Computed values

r2SCAN gives Ti2TaC2N (#164) an atomic volume of 10.3 Å³/atom.
PBEsol gives MoRu (#164) an atomic volume of 14.4 Å³/atom.
PBE predicts that ZrHfCN (#156) has an atomic volume of 12.4 Å³/atom.
PBEsol predicts that GaInScN3 (#156) (+2.25% biaxial strain parallel to (0001)) has an atomic volume of 11.4 Å³/atom.